DFT results

| Compound | Case | Method | Remark | ΔE_bulk of the parent phase relative to the m-phase (P21/c) [meV per cation] |
|---|---|---|---|---|
| freestanding (100)-oriented tetragonal HfO2 (P42/nmc) thin film with a thickness of 8 cation layers | orientation given for a 3.6 × 3.6 × 5.2 Å bulk cell, 2×1 slab cell, adsorbate-free | r²SCAN on r²SCAN+rVV10 geometries | not checked against measurements | 147.5 |